Calculated properties

LuCoBN (P4/nmm), on the lattice of YCoBN by LDA → average DOS within approximately ±0.2 eV of the Fermi level 0.249 states/eV per atom
Zr₃Ir₂CuAl₃ (P6̄2m) by r2SCAN → average DOS within approximately ±0.2 eV of the Fermi level 0.329 states/eV per atom